When the reaction Ru(Me-amd)2(CO)2* → Ru(CH3NC(CH3)NCH2)(Me-amd)(CO)2* + H* on Ru(0001) precovered with 5.7 NH per nm² (1.59 nm² cell, Me-amd: N,N'-dimethylacetamidinate) is calculated with RPBE//rev-vdW-DF2 (remark: the clean surface was searched harder than the layer), the transition-state destabilisation relative to the clean surface, both energies referenced to the gas (positive = less stable) is 1.79 eV.

When the bond-breaking step (CH3)2NNH2* → CH3N(CH2)NH2* + hydrogen adatom on rhodium (111) with a preadsorbed NH density of 7.9 nm⁻² (1.01 nm² surface supercell) is calculated with RPBE//rev-vdW-DF2 (remark: the barrier may be too high, as the path starts above the reactants' lowest state; it binds differently on the clean surface), the transition-state destabilisation relative to the clean surface, both energies referenced to the gas (positive = less stable) is 1.54 eV.